HSE06 ΔSCF on r2SCAN+rVV10 geometries run on hydroxylated monoclinic HfO₂(001) surface (7.6 bridging OH/nm²), C atom (in C8H26N4Zr; bonded to 3 H and N; one of 8 alike) of reacted Zr(NMe2)4 (turned into C8H26N4Zr (with H2 from the slab, on O)), coverage 0.95 per nm² (remark: its lab check passed, but had no case like this; other products may be lower) finished: core-level C 1s binding energy (from the vacuum level of the adsorbate-free surface, calibrated to one measured line) = 291.34 eV
r2SCAN ΔSCF on r2SCAN+rVV10 geometries run on clean AlN(10-10), C atom (bonded to H, 2 C and N; one of 2 alike) of intact adsorbed SiH3(NiPr2), coverage 1.08 per nm² (remark: its lab check passed, but had no case like this; at best metastable, as a reacted form is lower) finished: core-level C 1s binding energy (from the vacuum level of the adsorbate-free surface, calibrated to one measured line) = 291.41 eV
r2SCAN ΔSCF on r2SCAN+rVV10 geometries run on hydroxylated monoclinic ZrO₂(-111) surface (4.5 bridging OH/nm²), C atom (bonded to 3 H and C) of intact adsorbed Si(nPr)(OMe)3, coverage 0.75 per nm² (remark: its lab check passed, but had no case like this; a bond of the surface opens) finished: core-level C 1s binding energy (from the vacuum level of the adsorbate-free surface, calibrated to one measured line) = 290.31 eV
PBEsol ΔSCF on r2SCAN+rVV10 geometries run on bare β-Si3N4(0001), C atom (bonded to 3 H and C; 4.3 Å above the adsorbate-free surface's top heavy atom; one of 2 alike) of intact adsorbed SiH3(NiPr2), coverage 0.67 per nm² (remark: its lab check passed, but had no case like this; the surface is metastable, as it has a lower form; at best metastable, as a reacted form is lower) finished: core-level C 1s binding energy (from the vacuum level of the adsorbate-free surface, calibrated to one measured line) = 291.19 eV
HSE06 ΔSCF on r2SCAN+rVV10 geometries run on bare anatase TiO2(101), C atom (bonded to O and W; one of 6 alike) of intact adsorbed W(CO)6, coverage 0.86 per nm² (remark: its lab check passed, but had no case like this) finished: core-level C 1s binding energy (from the vacuum level of the adsorbate-free surface, calibrated to one measured line) = 293.63 eV
r2SCAN ΔSCF on r2SCAN+rVV10 geometries run on hydroxylated α-Al₂O₃(0001) surface with 15.3 bridging OH groups per nm², C atom (in a molecule with no bond to the surface; bonded to O and 3 C; one of 4 alike) of intact adsorbed Hf(OtBu)4, coverage 0.73 per nm² (remark: its lab check passed, but had no case like this) finished: core-level C 1s binding energy (from the vacuum level of the adsorbate-free surface, calibrated to one measured line) = 291.12 eV
PBEsol ΔSCF on r2SCAN+rVV10 geometries run on bare Ge(100), with buckled dimers (p(2×2)), C atom (bonded to 2 O and C, and to Ge of the surface) of intact adsorbed CF3COOH, coverage 0.78 per nm² finished: core-level C 1s binding energy (from the vacuum level of the adsorbate-free surface, calibrated to one measured line) = 291.56 eV
PBEsol ΔSCF on r2SCAN+rVV10 geometries run on clean Si(111)-(2×2) adatom–rest-atom surface, C atom (bonded to H and 2 C, and to Si of the surface; one of 2 alike) of intact adsorbed aniline, coverage 0.65 per nm² (remark: the real surface's full reconstruction is left out) finished: core-level C 1s binding energy (from the vacuum level of the adsorbate-free surface, calibrated to one measured line) = 289.20 eV
PBEsol ΔSCF on r2SCAN+rVV10 geometries run on bare Ta(110) surface, C atom (in C2H2; bonded to H and C, and to 3 Ta of the surface; one of 2 alike) of reacted C2H4 (split into C2H2 (on Ta) and 2 × H (on Ta)), coverage 0.81 per nm² (remark: other products may be lower) finished: core-level C 1s binding energy (from the Fermi level, calibrated to one measured line) = 283.65 eV
HSE06 ΔSCF on r2SCAN+rVV10 geometries run on clean GaAs(110), C atom (in C6H14N; bonded to 3 H and C; one of 4 alike) of the adsorbed product of the step SiH3(NiPr2) → SiH3* + NiPr2*, coverage 0.74 per nm² (remark: its lab check passed, but had no case like this; the product may have lower forms) finished: core-level C 1s binding energy (from the vacuum level of the adsorbate-free surface, calibrated to one measured line) = 288.95 eV
PBEsol ΔSCF on r2SCAN+rVV10 geometries run on 0.25 ML O(fcc)/Pt(111)-(2×2), C atom (in C9H9O3Ru; bonded to 2 H, C and Ru; C-C 1.44 Å, C-Ru 2.21 Å) of the adsorbed product of the step Ru(dmbd)(CO)3 → C9H9O3Ru* + H* (Ru(dmbd)(CO)3 dissociates at a C-H bond of one of the diene's methyls; dmbd = 2,3-dimethylbutadiene), coverage 0.94 per nm² (remark: its lab check passed, but had no case like this; the program warned about the relaxation's electronic state; the product may have lower forms) finished: core-level C 1s binding energy (from the Fermi level, calibrated to one measured line) = 283.32 eV
RPBE ΔSCF on r2SCAN+rVV10 geometries run on bare θ-TaN(0001), ending in Ta, C atom (in C2H3O; bonded to 3 H and C) of reacted acetic acid (split into C2H3O (on Ta), O (on Ta) and H (on Ta)), coverage 1.12 per nm² (remark: its lab check passed, but had no case like this; the surface is metastable, as it has a lower form; other products may be lower) finished: core-level C 1s binding energy (from the Fermi level, calibrated to one measured line) = 284.78 eV
PBEsol ΔSCF on r2SCAN+rVV10 geometries run on bare NiSi(010), in the setting Pnma, whose b is the shortest axis, C atom (bonded to 3 H and B) of intact adsorbed BMe3, coverage 0.89 per nm² (remark: its lab check passed, but had no case like this; the thin slab distorts; the surface is metastable, as it has a lower form) finished: core-level C 1s binding energy (from the Fermi level, calibrated to one measured line) = 283.70 eV
r2SCAN ΔSCF on r2SCAN+rVV10 geometries run on bare Ru(0001) surface, C atom (bonded to 3 H and C, and to Ru of the surface) of intact adsorbed Hf(MeCp)2Me(OMe), coverage 0.63 per nm² (remark: its lab check passed, but had no case like this; partly dissociated, with a bond stretched by over 18%; at best metastable, as a reacted form is lower) finished: core-level C 1s binding energy (from the Fermi level, calibrated to one measured line) = 284.41 eV
PBEsol ΔSCF on r2SCAN+rVV10 geometries run on hydroxylated (0001) surface of wurtzite ZnO with 5.6 bridging OH groups per nm², C atom (bonded to 2 H, C and S) of intact adsorbed EtSH, coverage 0.92 per nm² (remark: its lab check passed, but had no case like this; the slab has an unscreened polarization field; the slab's own field lowers the top's lines by roughly 0.2 eV against the substrate's; at best metastable, as a reacted form is lower; a bond of the surface opens) finished: core-level C 1s binding energy (from the vacuum level of the adsorbate-free surface, calibrated to one measured line) = 289.36 eV
PBEsol ΔSCF on r2SCAN+rVV10 geometries run on bare C54-phase TiSi₂(001), C atom (bonded to 2 F, and to 2 Si and 2 Ti of the surface) of intact adsorbed CF2, coverage 0.64 per nm² (remark: its lab check passed, but had no case like this; the thin slab distorts; the surface is metastable, as it has a lower form; at best metastable, as a reacted form is lower) finished: core-level C 1s binding energy (from the Fermi level, calibrated to one measured line) = 287.22 eV
r2SCAN ΔSCF on r2SCAN+rVV10 geometries run on a-InGaZnO₄ with OH coverage of 6.9 nm⁻², C atom (in a molecule with no bond to the surface; bonded to 3 H and C; one of 4 alike) of intact adsorbed SiH3(NiPr2), coverage 0.86 per nm² (remark: its lab check passed, but had no case like this; one small patch, and a learned potential made the glass; the surface is metastable, as it has a lower form) finished: core-level C 1s binding energy (from the vacuum level of the adsorbate-free surface, calibrated to one measured line) = 289.68 eV
r2SCAN ΔSCF on r2SCAN+rVV10 geometries run on hydroxylated hexagonal La2O3(0001), with 10.0 OH per nm², C atom (in C6H16N2Zr; bonded to 3 H and N; one of 2 alike) of the adsorbed product of the step O-H* + O-Zr(NEtMe)3* → (O)2Zr(NEtMe)2* + HNEtMe (earlier: Zr(NEtMe)4 binds at O-H and loses NEtMe as HNEtMe), coverage 0.83 per nm² (remark: its lab check passed, but had no case like this; one of several forms of this termination; the surface is metastable, as it has a lower form; the product may have lower forms; a little less sure, as it converged slowly) finished: core-level C 1s binding energy (from the vacuum level of the adsorbate-free surface, calibrated to one measured line) = 289.03 eV
HSE06 ΔSCF on r2SCAN+rVV10 geometries run on α-cristobalite SiO2(101) with 4.9 single silanols per nm², C atom (in C9H17N2O3Ti; bonded to 3 H and N; one of 4 alike) of the adsorbed product of the step O-Ti(C5H5)(NMe2)2* + O3 → O-Ti(NMe2)2(C5H5O3)* (earlier: TiCp(NMe2)3 binds at O-H and loses NMe2 as HNMe2), coverage 0.61 per nm² (remark: its lab check passed, but had no case like this; the product may have lower forms) finished: core-level C 1s binding energy (from the vacuum level of the adsorbate-free surface, calibrated to one measured line) = 291.30 eV
r2SCAN ΔSCF on r2SCAN+rVV10 geometries run on bare 4H-SiC(11-20), C atom (bonded to 2 H, O and C) of intact adsorbed EtOH, coverage 0.93 per nm² (remark: at best metastable, as a reacted form is lower; less sure, as electrons probably drifted into a level that the hole pulls down) finished: core-level C 1s binding energy (from the vacuum level of the adsorbate-free surface, calibrated to one measured line) = 292.27 eV, core-level C 1s binding-energy shift (relative to the substrate's own line) = 4.46 eV, final-state (screening) part of the C 1s shift (relative to the substrate's own line) = 1.75 eV
HSE06 ΔSCF on r2SCAN+rVV10 geometries run on p(2×2) asymmetric-dimer phase of clean Si₀.₅Ge₀.₅(100), C atom (in CH3; bonded to 3 H, and to Si of the surface) of reacted Pt(MeCp)Me3 (split into C8H13Pt (on Ge and Si) and CH3 (on Si)), coverage 0.82 per nm² (remark: its lab check passed, but had no case like this; one random arrangement of the alloy; other products may be lower) finished: core-level C 1s binding energy (from the vacuum level of the adsorbate-free surface, calibrated to one measured line) = 288.82 eV
PBEsol ΔSCF on r2SCAN+rVV10 geometries run on clean TiN(100), C atom (in C3H9Si; bonded to 3 H and Si; one of 3 alike) of the adsorbed product of the step SiMe3(NHSiMe3) → SiMe3* + NHSiMe3*, coverage 0.86 per nm² (remark: its lab check passed, but had no case like this; the program warned about the relaxation's electronic state; the product may have lower forms; the hole is probably overscreened in this small cell) finished: core-level C 1s binding energy (from the Fermi level, calibrated to one measured line) = 285.23 eV
PBEsol ΔSCF on r2SCAN+rVV10 geometries run on bare Ti(0001) surface, C atom (in C2H6N; bonded to 3 H and N, and to 2 Ti of the surface) of reacted SiMe2(NMe2)2 (split into C4H10NSi (on Ti), 2 × H (on Ti) and C2H6N (on Ti)), coverage 0.84 per nm² (remark: its lab check passed, but had no case like this; other products may be lower) finished: core-level C 1s binding energy (from the Fermi level, calibrated to one measured line) = 285.91 eV
PBEsol ΔSCF on r2SCAN+rVV10 geometries run on bare W(110), C atom (in C5H13O2Si; bonded to 2 H, C and Si) of reacted Si(nPr)(OMe)3 (split into C5H13O2Si (on W) and CH3O (on W)), coverage 0.67 per nm² (remark: its lab check passed, but had no case like this; other products may be lower) finished: core-level C 1s binding energy (from the Fermi level, calibrated to one measured line) = 284.34 eV